Computed values

diamond-cubic germanium, phosphorus–arsenic complex (P_Ge–As_Ge), at the experimental lattice parameters, charge state 0
functional: DFT (r2SCAN)
q_Bader(Ge) averaged over 3 atoms 2.6 Å from the defect center: 0.18 e
q_Bader(Ge) averaged over 3 atoms 3.7 Å from the defect center: 0.10 e
q_Bader(Ge) averaged over 3 atoms 4.4 Å from the defect center: 0.03 e
q_Bader(Ge) averaged over 2 atoms 4.5 Å from the defect center: 0.00 e
q_Bader(Ge) averaged over 3 atoms 5.0 Å from the defect center: 0.01 e

clean, dimerized Si0.5Ge0.5(100) with p(2x2) dimer buckling, surface Ge atom (bonded to 3 Si, and to Si of the adsorbate; 0.5 Å below the adsorbate-free surface's top heavy atom) beside reacted SiHCl3 (split into Cl2HSi (on Ge) and Cl (on Si)), adsorbed at an areal density of 0.82/nm²
functional: r2SCAN on r2SCAN+rVV10 geometries
remark: one random arrangement of the alloy; other products may be lower
Bader effective charge of germanium in the ground state: -0.33 e
Ge Bader charge (core-hole state, incl. hole charge): -1.11 e